{"formula": "trigonal SnAu2In2", "sg": "P-3m1", "xc": "DFT (PBEsol)", "average volume per atom [Å^3/atom]": 23.2}